Simulation summary

Compound; Space group; Theory; E_form [eV per atom]
Mg2Al2Se3Te2; P-3m1; r2SCAN+D3(BJ); -1.04